Relaxed structures from a DFT study of the etch step (*N)3SiF + HCl(g) → (*N)2SiClF + *NH (HCl breaking the Si-N back bond) on amorphous Si3N4 with 4.3 NH2 and 4.3 NH per nm²

They can include metastable forms, forms that only their symmetry keeps from distorting, and reference structures, such as a clean host or a free molecule. Many lattices were held, and may come from another functional. Learned potentials proposed many of the starting structures, and made any amorphous part.

A slab (1 Cl, 1 F, 27 H, 45 N and 31 Si atoms), relaxed in r2SCAN+rVV10 with the first 39 atoms held:
105
Lattice="10.7284 0 0 0.5929 10.8538 0 0 0 22.5" pbc="T T F"
H 2.188 4.547 6
H 5.754 2.33 6.18
H 10.494 4.261 6.169
H 3.997 7.335 6.398
H 6.981 8.052 6.418
H 3.483 2.948 6.589
H 6.258 10.457 6.727
H 5.228 4.859 6.786
Si 1.007 4.577 6.898
H 1.956 8.568 7.009
H 10.335 1.802 7.179
N 3.734 6.919 7.282
Si 5.192 1.868 7.478
N 3.711 2.662 7.536
N 8.811 6.255 7.483
H 2.967 10.382 7.474
N 5.474 0.144 7.553
H 8.732 0.884 7.606
H 11.187 8.916 7.608
N 0.959 6.191 7.706
Si 7.428 7.49 7.714
N 8.138 0.096 7.828
Si 4.791 5.75 7.882
Si 2.231 7.385 7.867
N 10.335 8.554 8.019
N 1.193 3.546 8.275
Si 10.277 6.88 8.401
N 3.258 10.443 8.433
Si 10.619 2.415 8.501
N 6.178 6.616 8.522
Si 6.697 0.455 8.707
N 6.376 2.136 8.839
Si 2.889 3.427 8.774
Si 9.291 9.658 8.783
Si 8.696 4.95 8.914
N 7.897 8.588 8.904
N 9.094 3.269 8.985
N 3.942 4.813 9.137
N 2.371 7.853 9.543
N 0.539 1.123 9.54
Si 2.261 0.794 9.617
Si 3.489 9.261 9.63
Si 7.503 3.027 9.837
N 9.795 5.97 9.78
N 7.273 4.738 9.891
N 3.047 2.275 10.025
N 4.983 8.627 9.998
Si 6.641 8.916 10.041
Si 6.426 6.199 10.215
N 7.102 10.531 10.344
N 9.645 10.512 10.311
Si 3.923 5.097 10.828
N 3.437 10.563 10.808
Si 10.532 0.249 10.874
Si 1.967 7.066 11.105
N 7.039 7.587 11.098
N 5.013 6.287 11.244
N 2.302 5.342 11.288
N 7.815 2.449 11.447
Si 10.034 5.742 11.432
Si 8.426 10.331 11.509
Si 3.666 2.455 11.635
N 4.634 3.799 11.608
Si 4.705 7.947 11.616
N 0.97 9.667 11.594
N 10.534 4.107 11.766
N 11.109 7.045 11.754
N 3.038 7.994 12.142
N 10.515 1.356 12.228
N 4.75 1.278 12.258
Si 9.458 2.77 12.262
Si 4.387 10.711 12.267
Si 1.428 4.277 12.403
Si 10.637 8.57 12.416
N 8.961 8.854 12.366
H 5.148 4.002 12.466
N 8.726 6.01 12.501
Si 7.922 7.5 12.543
Si 6.48 1.782 12.551
N 5.262 9.281 12.59
N 2.25 2.726 12.675
Si 2.141 9.361 12.835
N 7.399 0.384 12.894
Si 1.262 1.368 13.2
H 8.598 5.323 13.237
N 2.931 10.837 13.305
H 5.765 9.116 13.457
H 7.912 10.691 13.741
N 6.291 2.939 13.78
N 9.132 3.203 13.909
N 0.856 8.814 13.862
N 1.252 4.925 13.99
H 0.937 5.886 14.032
N 7.042 7.627 14.03
H 7.12 3.426 14.1
H 3.043 2.896 14.345
H 9.952 3.656 14.314
H 6.435 6.853 14.279
H 8.878 2.432 14.518
H 5.578 2.83 14.49
F 0.779 1.686 14.684
H 1.987 4.774 14.67
H 0.939 8.206 14.663
H 7.603 7.869 14.838
Cl 3.523 3.036 15.585

A slab (1 Cl, 1 F, 27 H, 45 N and 31 Si atoms), relaxed in r2SCAN+rVV10 with the first 39 atoms held:
105
Lattice="10.7284 0 0 0.5929 10.8538 0 0 0 22.5" pbc="T T F"
H 2.188 4.547 6
H 5.754 2.33 6.18
H 10.494 4.261 6.169
H 3.997 7.335 6.398
H 6.981 8.052 6.418
H 3.483 2.948 6.589
H 6.258 10.457 6.727
H 5.228 4.859 6.786
Si 1.007 4.577 6.898
H 1.956 8.568 7.009
H 10.335 1.802 7.179
N 3.734 6.919 7.282
Si 5.192 1.868 7.478
N 3.711 2.662 7.536
N 8.811 6.255 7.483
H 2.967 10.382 7.474
N 5.474 0.144 7.553
H 8.732 0.884 7.606
H 11.187 8.916 7.608
N 0.959 6.191 7.706
Si 7.428 7.49 7.714
N 8.138 0.096 7.828
Si 4.791 5.75 7.882
Si 2.231 7.385 7.867
N 10.335 8.554 8.019
N 1.193 3.546 8.275
Si 10.277 6.88 8.401
N 3.258 10.443 8.433
Si 10.619 2.415 8.501
N 6.178 6.616 8.522
Si 6.697 0.455 8.707
N 6.376 2.136 8.839
Si 2.889 3.427 8.774
Si 9.291 9.658 8.783
Si 8.696 4.95 8.914
N 7.897 8.588 8.904
N 9.094 3.269 8.985
N 3.942 4.813 9.137
N 2.371 7.853 9.543
N 0.534 1.116 9.534
Si 2.252 0.787 9.618
Si 3.492 9.259 9.631
Si 7.509 3.025 9.84
N 9.793 5.972 9.779
N 7.273 4.736 9.891
N 3.016 2.282 10.04
N 4.985 8.628 10.001
Si 6.644 8.915 10.043
Si 6.427 6.198 10.216
N 7.106 10.529 10.345
N 9.647 10.506 10.314
Si 3.923 5.102 10.828
N 3.438 10.565 10.809
Si 10.535 0.242 10.874
Si 1.966 7.074 11.104
N 7.039 7.586 11.1
N 5.014 6.288 11.241
N 2.303 5.35 11.282
N 7.835 2.443 11.444
Si 10.03 5.744 11.43
Si 8.427 10.323 11.513
Si 3.712 2.443 11.605
N 4.637 3.806 11.61
Si 4.71 7.946 11.619
N 0.969 9.663 11.6
N 10.547 4.107 11.752
N 11.111 7.043 11.757
N 3.041 7.995 12.139
N 4.766 1.269 12.24
N 10.546 1.366 12.218
Si 9.468 2.774 12.261
Si 4.393 10.709 12.27
Si 1.413 4.333 12.414
Si 10.635 8.565 12.426
N 8.959 8.845 12.372
H 5.146 4 12.474
N 8.722 5.999 12.495
Si 6.503 1.785 12.569
Si 7.918 7.49 12.55
N 5.264 9.279 12.594
N 2.283 2.745 12.734
Si 2.143 9.352 12.839
N 7.414 0.379 12.895
Si 1.247 1.334 13.232
H 8.609 5.314 13.237
N 2.933 10.832 13.304
H 5.759 9.11 13.466
H 2.824 2.95 13.712
N 6.299 2.926 13.785
H 7.943 10.701 13.752
N 9.149 3.217 13.898
N 0.858 8.814 13.866
N 1.266 4.927 14.004
N 7.034 7.607 14.03
H 7.09 3.471 14.1
H 1.01 5.9 14.106
H 9.97 3.658 14.316
H 6.441 6.828 14.295
H 5.491 2.935 14.414
H 8.837 2.479 14.52
F 0.771 1.681 14.698
H 1.982 4.657 14.683
H 0.935 8.229 14.685
H 7.578 7.887 14.837
Cl 3.601 3.26 15.328

A slab (1 Cl, 1 F, 27 H, 45 N and 31 Si atoms), relaxed in r2SCAN+rVV10 with the first 39 atoms held:
105
Lattice="10.7284 0 0 0.5929 10.8538 0 0 0 22.5" pbc="T T F"
H 2.188 4.547 6
H 5.754 2.33 6.18
H 10.494 4.261 6.169
H 3.997 7.335 6.398
H 6.981 8.052 6.418
H 3.483 2.948 6.589
H 6.258 10.457 6.727
H 5.228 4.859 6.786
Si 1.007 4.577 6.898
H 1.956 8.568 7.009
H 10.335 1.802 7.179
N 3.734 6.919 7.282
Si 5.192 1.868 7.478
N 3.711 2.662 7.536
N 8.811 6.255 7.483
H 2.967 10.382 7.474
N 5.474 0.144 7.553
H 8.732 0.884 7.606
H 11.187 8.916 7.608
N 0.959 6.191 7.706
Si 7.428 7.49 7.714
N 8.138 0.096 7.828
Si 4.791 5.75 7.882
Si 2.231 7.385 7.867
N 10.335 8.554 8.019
N 1.193 3.546 8.275
Si 10.277 6.88 8.401
N 3.258 10.443 8.433
Si 10.619 2.415 8.501
N 6.178 6.616 8.522
Si 6.697 0.455 8.707
N 6.376 2.136 8.839
Si 2.889 3.427 8.774
Si 9.291 9.658 8.783
Si 8.696 4.95 8.914
N 7.897 8.588 8.904
N 9.094 3.269 8.985
N 3.942 4.813 9.137
N 2.371 7.853 9.543
N 0.522 1.113 9.545
Si 2.233 0.782 9.621
Si 3.483 9.266 9.64
Si 7.499 3.03 9.84
N 9.796 5.952 9.776
N 7.272 4.74 9.888
N 3.022 2.266 10.016
N 4.98 8.636 10.005
Si 6.641 8.923 10.044
Si 6.43 6.202 10.215
N 7.117 10.534 10.35
N 9.667 10.486 10.328
Si 3.926 5.098 10.821
N 3.394 10.563 10.829
Si 10.538 0.26 10.925
Si 1.956 7.068 11.074
N 7.038 7.594 11.101
N 2.29 5.346 11.223
N 5.02 6.281 11.246
Si 10.029 5.753 11.434
N 7.793 2.468 11.461
Si 8.442 10.315 11.521
Si 3.679 2.425 11.587
N 4.629 3.786 11.595
Si 4.705 7.942 11.616
N 11.094 7.064 11.684
N 0.946 9.698 11.727
N 10.537 4.135 11.833
N 3.036 7.962 12.132
N 10.523 1.421 12.216
N 4.725 1.255 12.259
Si 9.456 2.779 12.272
Si 4.327 10.698 12.308
Si 1.455 4.321 12.372
N 8.957 8.846 12.408
Si 6.464 1.76 12.549
H 5.115 3.988 12.468
N 8.718 6.014 12.5
Si 10.633 8.533 12.458
Si 7.908 7.501 12.556
N 5.24 9.276 12.598
N 2.26 2.717 12.659
N 7.398 0.378 12.895
Si 2.138 9.276 12.916
H 8.583 5.325 13.23
N 2.919 10.764 13.396
Si 1.014 1.122 13.529
H 2.727 2.928 13.548
H 5.724 9.108 13.475
N 6.215 2.886 13.816
H 7.971 10.709 13.759
N 9.073 3.148 13.932
N 1.693 5.108 13.869
H 1.805 6.111 13.869
N 0.894 8.575 13.89
N 7.015 7.599 14.036
H 7.036 3.349 14.19
H 6.42 6.814 14.279
F 10.674 0.296 14.438
H 9.85 3.605 14.4
H 8.846 2.325 14.484
H 5.526 2.664 14.522
H 0.979 7.855 14.589
H 1.45 4.721 14.766
H 7.563 7.858 14.847
Cl 1.373 2.31 15.32

A slab (1 Cl, 1 F, 27 H, 45 N and 31 Si atoms), relaxed in r2SCAN+rVV10 with the first 39 atoms held:
105
Lattice="10.7284 0 0 0.5929 10.8538 0 0 0 22.5" pbc="T T F"
H 2.188 4.547 6
H 5.754 2.33 6.18
H 10.494 4.261 6.169
H 3.997 7.335 6.398
H 6.981 8.052 6.418
H 3.483 2.948 6.589
H 6.258 10.457 6.727
H 5.228 4.859 6.786
Si 1.007 4.577 6.898
H 1.956 8.568 7.009
H 10.335 1.802 7.179
N 3.734 6.919 7.282
Si 5.192 1.868 7.478
N 3.711 2.662 7.536
N 8.811 6.255 7.483
H 2.967 10.382 7.474
N 5.474 0.144 7.553
H 8.732 0.884 7.606
H 11.187 8.916 7.608
N 0.959 6.191 7.706
Si 7.428 7.49 7.714
N 8.138 0.096 7.828
Si 4.791 5.75 7.882
Si 2.231 7.385 7.867
N 10.335 8.554 8.019
N 1.193 3.546 8.275
Si 10.277 6.88 8.401
N 3.258 10.443 8.433
Si 10.619 2.415 8.501
N 6.178 6.616 8.522
Si 6.697 0.455 8.707
N 6.376 2.136 8.839
Si 2.889 3.427 8.774
Si 9.291 9.658 8.783
Si 8.696 4.95 8.914
N 7.897 8.588 8.904
N 9.094 3.269 8.985
N 3.942 4.813 9.137
N 2.371 7.853 9.543
Si 2.253 0.798 9.61
N 0.535 1.129 9.552
Si 3.478 9.26 9.638
Si 7.498 3.031 9.84
N 9.795 5.972 9.785
N 7.272 4.738 9.882
N 3.068 2.259 9.992
N 4.979 8.656 10.021
Si 6.648 8.91 10.041
Si 6.432 6.198 10.216
N 7.102 10.527 10.341
N 9.64 10.509 10.319
Si 3.919 5.096 10.824
N 3.381 10.568 10.84
Si 10.518 0.256 10.88
Si 1.956 7.053 11.099
N 7.039 7.586 11.095
N 5.013 6.28 11.224
N 2.287 5.337 11.263
Si 10.009 5.757 11.446
N 7.796 2.478 11.465
Si 8.414 10.332 11.522
Si 3.666 2.453 11.603
N 4.62 3.805 11.619
Si 4.734 7.925 11.623
N 0.967 9.686 11.623
N 10.511 4.123 11.794
N 11.102 7.055 11.766
N 3.05 7.967 12.136
N 4.772 1.276 12.161
N 10.481 1.361 12.237
Si 4.48 10.697 12.187
Si 9.424 2.79 12.28
Si 1.429 4.259 12.375
Si 10.614 8.577 12.439
N 8.94 8.855 12.368
H 5.081 3.997 12.511
N 8.688 6.007 12.5
Si 6.471 1.783 12.562
N 2.217 2.696 12.562
Si 7.886 7.503 12.583
N 5.297 9.258 12.578
Si 2.145 9.298 12.813
N 7.396 0.394 12.899
Si 1.233 1.434 13.158
H 8.626 5.349 13.27
N 2.971 10.818 13.331
H 5.448 9.225 13.59
H 7.802 10.704 13.735
N 6.18 2.885 13.836
N 9.104 3.182 13.934
N 0.875 8.806 13.871
N 1.351 4.836 13.995
H 1.085 5.801 14.138
N 7.056 7.511 14.064
H 6.993 3.359 14.211
H 3.362 10.805 14.305
H 9.915 3.626 14.364
H 8.823 2.405 14.523
H 6.83 6.656 14.547
H 5.6 2.494 14.574
H 2.112 4.586 14.613
H 6.877 8.324 14.638
F 0.871 1.656 14.685
H 0.935 8.194 14.672
Cl 5.351 10.655 15.304

A slab (1 Cl, 1 F, 27 H, 45 N and 31 Si atoms), relaxed in r2SCAN+rVV10 with the first 39 atoms held:
105
Lattice="10.7284 0 0 0.5929 10.8538 0 0 0 22.5" pbc="T T F"
H 2.188 4.547 6
H 5.754 2.33 6.18
H 10.494 4.261 6.169
H 3.997 7.335 6.398
H 6.981 8.052 6.418
H 3.483 2.948 6.589
H 6.258 10.457 6.727
H 5.228 4.859 6.786
Si 1.007 4.577 6.898
H 1.956 8.568 7.009
H 10.335 1.802 7.179
N 3.734 6.919 7.282
Si 5.192 1.868 7.478
N 3.711 2.662 7.536
N 8.811 6.255 7.483
H 2.967 10.382 7.474
N 5.474 0.144 7.553
H 8.732 0.884 7.606
H 11.187 8.916 7.608
N 0.959 6.191 7.706
Si 7.428 7.49 7.714
N 8.138 0.096 7.828
Si 4.791 5.75 7.882
Si 2.231 7.385 7.867
N 10.335 8.554 8.019
N 1.193 3.546 8.275
Si 10.277 6.88 8.401
N 3.258 10.443 8.433
Si 10.619 2.415 8.501
N 6.178 6.616 8.522
Si 6.697 0.455 8.707
N 6.376 2.136 8.839
Si 2.889 3.427 8.774
Si 9.291 9.658 8.783
Si 8.696 4.95 8.914
N 7.897 8.588 8.904
N 9.094 3.269 8.985
N 3.942 4.813 9.137
N 2.371 7.853 9.543
Si 2.265 0.795 9.616
N 0.541 1.133 9.555
Si 3.486 9.261 9.629
Si 7.498 3.029 9.841
N 9.796 5.969 9.784
N 7.274 4.741 9.892
N 3.076 2.263 10.001
N 4.98 8.628 9.998
Si 6.639 8.917 10.04
Si 6.423 6.2 10.216
N 7.101 10.531 10.345
N 9.642 10.518 10.313
Si 3.921 5.095 10.825
N 3.428 10.56 10.81
Si 10.527 0.255 10.884
Si 1.963 7.064 11.104
N 7.033 7.59 11.101
N 5.011 6.285 11.246
N 2.296 5.34 11.276
Si 10.03 5.744 11.439
N 7.8 2.461 11.462
Si 8.423 10.335 11.51
Si 3.663 2.452 11.623
N 4.639 3.795 11.601
Si 4.701 7.945 11.615
N 0.965 9.671 11.599
N 10.52 4.112 11.79
N 11.108 7.045 11.761
N 3.034 7.992 12.142
N 4.745 1.273 12.247
N 10.496 1.35 12.254
Si 9.444 2.771 12.278
Si 4.384 10.709 12.264
Si 1.435 4.254 12.384
Si 10.635 8.57 12.42
N 8.959 8.858 12.369
H 5.112 4.009 12.477
N 8.721 6.017 12.507
Si 7.918 7.506 12.545
Si 6.462 1.779 12.556
N 2.224 2.705 12.582
N 5.255 9.278 12.592
Si 2.139 9.361 12.835
N 7.392 0.386 12.897
Si 1.284 1.382 13.168
H 8.588 5.33 13.241
N 2.931 10.836 13.309
H 5.766 9.112 13.455
H 7.904 10.69 13.74
N 6.226 2.896 13.825
N 9.103 3.189 13.929
N 0.856 8.811 13.867
N 1.335 4.862 13.997
N 7.04 7.638 14.034
H 1.08 5.838 14.091
H 7.03 3.381 14.205
H 9.923 3.63 14.345
H 6.455 6.854 14.3
H 8.845 2.404 14.518
H 5.481 2.738 14.489
H 2.117 4.655 14.607
H 0.947 8.178 14.648
F 0.859 1.733 14.688
H 7.602 7.909 14.832
H 2.347 2.312 15.641
Cl 3.388 2.822 16.218

A slab (1 Cl, 1 F, 27 H, 45 N and 31 Si atoms), relaxed in r2SCAN+rVV10 with the first 39 atoms held:
105
Lattice="10.7284 0 0 0.5929 10.8538 0 0 0 22.5" pbc="T T F"
H 2.188 4.547 6
H 5.754 2.33 6.18
H 10.494 4.261 6.169
H 3.997 7.335 6.398
H 6.981 8.052 6.418
H 3.483 2.948 6.589
H 6.258 10.457 6.727
H 5.228 4.859 6.786
Si 1.007 4.577 6.898
H 1.956 8.568 7.009
H 10.335 1.802 7.179
N 3.734 6.919 7.282
Si 5.192 1.868 7.478
N 3.711 2.662 7.536
N 8.811 6.255 7.483
H 2.967 10.382 7.474
N 5.474 0.144 7.553
H 8.732 0.884 7.606
H 11.187 8.916 7.608
N 0.959 6.191 7.706
Si 7.428 7.49 7.714
N 8.138 0.096 7.828
Si 4.791 5.75 7.882
Si 2.231 7.385 7.867
N 10.335 8.554 8.019
N 1.193 3.546 8.275
Si 10.277 6.88 8.401
N 3.258 10.443 8.433
Si 10.619 2.415 8.501
N 6.178 6.616 8.522
Si 6.697 0.455 8.707
N 6.376 2.136 8.839
Si 2.889 3.427 8.774
Si 9.291 9.658 8.783
Si 8.696 4.95 8.914
N 7.897 8.588 8.904
N 9.094 3.269 8.985
N 3.942 4.813 9.137
N 2.371 7.853 9.543
Si 2.254 0.798 9.61
N 0.535 1.128 9.552
Si 3.478 9.259 9.638
Si 7.498 3.031 9.839
N 9.795 5.972 9.785
N 7.272 4.738 9.883
N 3.069 2.259 9.992
N 4.979 8.655 10.02
Si 6.648 8.91 10.041
Si 6.433 6.199 10.216
N 7.103 10.527 10.341
N 9.64 10.51 10.319
Si 3.919 5.096 10.824
N 3.382 10.568 10.84
Si 10.517 0.257 10.88
Si 1.956 7.053 11.099
N 7.039 7.586 11.095
N 5.013 6.28 11.224
N 2.287 5.337 11.263
Si 10.01 5.758 11.447
N 7.797 2.479 11.465
Si 8.414 10.333 11.523
Si 3.665 2.453 11.604
N 4.619 3.806 11.62
Si 4.735 7.924 11.622
N 0.967 9.687 11.624
N 10.511 4.124 11.796
N 11.102 7.057 11.766
N 3.05 7.967 12.135
N 4.772 1.277 12.161
N 10.48 1.361 12.238
Si 4.483 10.696 12.185
Si 9.424 2.791 12.28
Si 1.429 4.26 12.375
Si 10.615 8.578 12.44
N 8.941 8.856 12.369
H 5.081 3.997 12.511
N 8.691 6.01 12.502
Si 6.471 1.784 12.561
N 2.216 2.696 12.562
Si 7.886 7.504 12.584
N 5.298 9.258 12.576
Si 2.146 9.297 12.812
N 7.395 0.395 12.9
Si 1.232 1.435 13.158
H 8.622 5.346 13.267
N 2.972 10.817 13.331
H 5.456 9.228 13.587
H 7.785 10.702 13.732
N 6.179 2.889 13.833
N 9.102 3.18 13.933
N 0.877 8.807 13.872
N 1.352 4.834 13.995
H 1.079 5.798 14.139
N 7.051 7.509 14.062
H 6.993 3.364 14.206
H 3.357 10.803 14.306
H 9.913 3.621 14.365
H 8.817 2.403 14.52
H 6.841 6.65 14.548
H 5.606 2.494 14.575
H 2.12 4.594 14.608
H 6.871 8.321 14.64
F 0.871 1.653 14.686
H 0.942 8.191 14.67
Cl 5.392 10.64 15.3

A slab (1 Cl, 1 F, 27 H, 45 N and 31 Si atoms), relaxed in r2SCAN+rVV10 with the first 39 atoms held:
105
Lattice="10.7284 0 0 0.5929 10.8538 0 0 0 22.5" pbc="T T F"
H 2.188 4.547 6
H 5.754 2.33 6.18
H 10.494 4.261 6.169
H 3.997 7.335 6.398
H 6.981 8.052 6.418
H 3.483 2.948 6.589
H 6.258 10.457 6.727
H 5.228 4.859 6.786
Si 1.007 4.577 6.898
H 1.956 8.568 7.009
H 10.335 1.802 7.179
N 3.734 6.919 7.282
Si 5.192 1.868 7.478
N 3.711 2.662 7.536
N 8.811 6.255 7.483
H 2.967 10.382 7.474
N 5.474 0.144 7.553
H 8.732 0.884 7.606
H 11.187 8.916 7.608
N 0.959 6.191 7.706
Si 7.428 7.49 7.714
N 8.138 0.096 7.828
Si 4.791 5.75 7.882
Si 2.231 7.385 7.867
N 10.335 8.554 8.019
N 1.193 3.546 8.275
Si 10.277 6.88 8.401
N 3.258 10.443 8.433
Si 10.619 2.415 8.501
N 6.178 6.616 8.522
Si 6.697 0.455 8.707
N 6.376 2.136 8.839
Si 2.889 3.427 8.774
Si 9.291 9.658 8.783
Si 8.696 4.95 8.914
N 7.897 8.588 8.904
N 9.094 3.269 8.985
N 3.942 4.813 9.137
N 2.371 7.853 9.543
Si 2.253 0.784 9.638
N 0.536 1.15 9.58
Si 3.499 9.253 9.626
Si 7.468 3.049 9.828
N 9.81 5.968 9.783
N 7.273 4.751 9.868
N 3.049 2.267 10.009
N 4.999 8.623 9.989
Si 6.662 8.908 10.053
Si 6.443 6.205 10.209
N 9.665 10.44 10.304
N 7.117 10.53 10.346
Si 3.935 5.088 10.831
N 3.444 10.548 10.827
Si 10.494 0.296 10.89
Si 1.996 7.065 11.134
N 7.102 7.563 11.079
N 5.031 6.281 11.242
N 2.323 5.324 11.346
Si 10.078 5.774 11.436
N 7.702 2.56 11.464
Si 8.443 10.326 11.515
Si 3.7 2.439 11.592
N 4.682 3.78 11.562
Si 4.716 7.931 11.598
N 0.992 9.803 11.723
N 10.544 4.124 11.786
N 0.407 7.101 11.756
N 3.064 8.026 12.149
N 4.796 1.26 12.18
N 10.192 1.406 12.154
Si 9.34 2.883 12.245
Si 4.517 10.654 12.201
Si 1.443 4.179 12.434
N 8.99 8.873 12.424
Si 6.467 1.804 12.542
H 5.123 3.989 12.456
N 8.774 6.024 12.512
Si 7.953 7.503 12.548
Si 10.686 8.616 12.47
N 5.414 9.234 12.504
N 2.329 2.664 12.677
N 7.406 0.414 12.878
Si 2.213 9.43 12.888
H 10.129 0.92 13.042
H 8.648 5.338 13.251
H 5.74 9.047 13.45
N 3.245 10.723 13.439
H 7.925 10.73 13.73
Si 2.313 1.474 13.939
N 6.176 2.863 13.852
N 9.029 3.308 13.9
N 0.94 8.821 13.912
N 1.277 4.775 14.046
N 7.058 7.578 14.035
H 0.839 5.683 14.142
H 6.911 3.441 14.232
H 9.892 3.635 14.334
H 6.558 6.739 14.308
H 8.65 2.57 14.484
H 5.429 2.651 14.499
H 2.094 4.732 14.644
H 1.07 8.131 14.639
H 7.589 7.916 14.829
F 3.497 1.897 14.944
Cl 0.701 1.475 15.197

A slab (1 Cl, 1 F, 27 H, 45 N and 31 Si atoms), relaxed in r2SCAN+rVV10 with the first 39 atoms held:
105
Lattice="10.7284 0 0 0.5929 10.8538 0 0 0 22.5" pbc="T T F"
H 2.188 4.547 6
H 5.754 2.33 6.18
H 10.494 4.261 6.169
H 3.997 7.335 6.398
H 6.981 8.052 6.418
H 3.483 2.948 6.589
H 6.258 10.457 6.727
H 5.228 4.859 6.786
Si 1.007 4.577 6.898
H 1.956 8.568 7.009
H 10.335 1.802 7.179
N 3.734 6.919 7.282
Si 5.192 1.868 7.478
N 3.711 2.662 7.536
N 8.811 6.255 7.483
H 2.967 10.382 7.474
N 5.474 0.144 7.553
H 8.732 0.884 7.606
H 11.187 8.916 7.608
N 0.959 6.191 7.706
Si 7.428 7.49 7.714
N 8.138 0.096 7.828
Si 4.791 5.75 7.882
Si 2.231 7.385 7.867
N 10.335 8.554 8.019
N 1.193 3.546 8.275
Si 10.277 6.88 8.401
N 3.258 10.443 8.433
Si 10.619 2.415 8.501
N 6.178 6.616 8.522
Si 6.697 0.455 8.707
N 6.376 2.136 8.839
Si 2.889 3.427 8.774
Si 9.291 9.658 8.783
Si 8.696 4.95 8.914
N 7.897 8.588 8.904
N 9.094 3.269 8.985
N 3.942 4.813 9.137
N 2.371 7.853 9.543
Si 2.253 0.785 9.641
N 0.537 1.159 9.593
Si 3.5 9.253 9.626
Si 7.46 3.051 9.833
N 9.808 5.97 9.78
N 7.271 4.752 9.862
N 3.055 2.27 10.01
N 4.999 8.62 9.992
Si 6.661 8.906 10.053
Si 6.445 6.205 10.208
N 9.67 10.44 10.304
N 7.12 10.527 10.344
Si 3.942 5.085 10.833
N 3.443 10.546 10.827
Si 10.488 0.312 10.904
Si 2.004 7.059 11.132
N 7.113 7.559 11.074
N 5.035 6.28 11.243
N 2.329 5.32 11.342
Si 10.091 5.768 11.423
N 7.669 2.579 11.478
Si 8.445 10.303 11.509
Si 3.703 2.437 11.593
N 4.688 3.782 11.59
Si 4.714 7.929 11.601
N 0.99 9.816 11.734
N 10.554 4.119 11.773
N 0.416 7.094 11.758
N 3.064 8.024 12.149
N 4.797 1.255 12.156
N 10.171 1.425 12.17
Si 9.31 2.9 12.249
Si 4.517 10.651 12.199
Si 1.445 4.172 12.429
N 9.004 8.862 12.419
H 5.108 4.033 12.482
N 8.76 6.001 12.48
Si 7.964 7.498 12.54
Si 10.696 8.612 12.467
N 5.414 9.229 12.504
Si 6.466 1.769 12.563
N 2.327 2.654 12.671
N 7.38 0.365 12.859
Si 2.215 9.429 12.891
H 10.027 0.923 13.042
H 8.852 5.476 13.339
H 5.747 9.055 13.448
N 3.248 10.72 13.441
H 8.129 10.817 13.769
Si 2.285 1.467 13.934
N 8.926 3.212 13.902
N 0.946 8.809 13.913
N 6.149 2.702 13.984
N 1.302 4.775 14.041
N 7.097 7.559 14.038
H 8.13 3.811 14.073
H 0.902 5.702 14.133
H 5.251 2.488 14.402
H 6.622 6.724 14.357
H 9.721 3.499 14.465
H 2.125 4.711 14.628
H 1.083 8.112 14.632
H 6.868 2.65 14.692
H 7.564 8.01 14.812
F 3.447 1.899 14.963
Cl 0.654 1.47 15.159

A slab (1 Cl, 1 F, 27 H, 45 N and 31 Si atoms), relaxed in r2SCAN+rVV10 with the first 39 atoms held:
105
Lattice="10.7284 0 0 0.5929 10.8538 0 0 0 22.5" pbc="T T F"
H 2.188 4.547 6
H 5.754 2.33 6.18
H 10.494 4.26 6.169
H 3.997 7.335 6.398
H 6.981 8.052 6.418
H 3.483 2.948 6.589
H 6.258 10.457 6.727
H 5.228 4.858 6.786
Si 1.007 4.578 6.898
H 1.956 8.568 7.009
H 10.335 1.802 7.178
N 3.734 6.919 7.282
Si 5.192 1.868 7.478
N 3.711 2.662 7.536
N 8.811 6.255 7.483
H 2.967 10.382 7.474
N 5.474 0.144 7.553
H 8.732 0.884 7.606
H 11.187 8.916 7.608
N 0.959 6.191 7.706
Si 7.428 7.49 7.714
N 8.138 0.096 7.828
Si 4.791 5.75 7.882
Si 2.231 7.385 7.867
N 10.335 8.554 8.019
N 1.193 3.546 8.276
Si 10.277 6.88 8.401
N 3.258 10.443 8.433
Si 10.619 2.415 8.501
N 6.178 6.616 8.522
Si 6.696 0.455 8.708
N 6.376 2.136 8.84
Si 2.89 3.427 8.774
Si 9.291 9.658 8.783
Si 8.696 4.95 8.914
N 7.897 8.588 8.904
N 9.094 3.269 8.985
N 3.942 4.813 9.137
N 2.371 7.853 9.543
Si 2.253 0.784 9.638
N 0.536 1.15 9.58
Si 3.5 9.253 9.625
Si 7.468 3.049 9.828
N 9.81 5.968 9.783
N 7.272 4.75 9.867
N 3.05 2.267 10.009
N 4.999 8.622 9.99
Si 6.662 8.908 10.053
Si 6.443 6.205 10.208
N 9.665 10.44 10.305
N 7.117 10.53 10.346
Si 3.936 5.088 10.831
N 3.445 10.548 10.827
Si 10.494 0.296 10.89
Si 1.997 7.065 11.134
N 7.104 7.563 11.077
N 5.032 6.281 11.243
N 2.324 5.325 11.347
Si 10.078 5.773 11.436
N 7.704 2.559 11.464
Si 8.443 10.325 11.516
Si 3.701 2.44 11.591
N 4.684 3.78 11.56
Si 4.716 7.932 11.598
N 0.993 9.802 11.721
N 10.545 4.123 11.786
N 0.407 7.1 11.757
N 3.065 8.026 12.15
N 4.797 1.26 12.18
N 10.194 1.405 12.155
Si 9.341 2.882 12.245
Si 4.518 10.654 12.2
Si 1.444 4.178 12.433
N 8.991 8.872 12.424
Si 6.469 1.803 12.542
H 5.126 3.989 12.455
N 8.775 6.023 12.512
Si 7.954 7.502 12.546
Si 10.686 8.616 12.469
N 5.415 9.233 12.504
N 2.331 2.665 12.678
N 7.406 0.413 12.879
Si 2.214 9.43 12.887
H 10.124 0.917 13.042
H 8.645 5.335 13.248
H 5.744 9.051 13.45
N 3.246 10.723 13.438
H 7.916 10.726 13.729
Si 2.315 1.474 13.939
N 6.177 2.865 13.851
N 9.031 3.308 13.9
N 0.94 8.822 13.911
N 1.277 4.777 14.045
N 7.056 7.574 14.034
H 0.844 5.689 14.135
H 6.913 3.444 14.227
H 9.894 3.639 14.332
H 6.518 6.749 14.276
H 8.654 2.57 14.485
H 5.432 2.656 14.499
H 2.094 4.734 14.642
H 1.07 8.134 14.641
H 7.608 7.844 14.838
F 3.5 1.896 14.944
Cl 0.704 1.477 15.198
